Computed values

| formula | case | theory | remark | ¹⁷O QCC (C_Q) [MHz] |
|---|---|---|---|---|
| amorphous InGaZnO4 (cooled at 270 K/ps) | O atom (bonded to 3 In and 1 Ga at 1.87 to 2.20 Å), defect-free, quenched sample 4 | HSE06 on r²SCAN geometries | such values missed their lab check; a learned potential made the glass | -1.66 |